r2SCAN gives orthorhombic ZnInON (110) (Pmc2_1, orthorhombic) (top layer ZnInON, then ZnInON) an outward relaxation of surface Zn atoms relative to the slab center of -0.24 Å, an outward relaxation of surface N atoms relative to the slab center of 0.28 Å, an outward relaxation of surface O atoms relative to the slab center of -0.08 Å and an outward relaxation of surface In atoms relative to the slab center of -0.36 Å.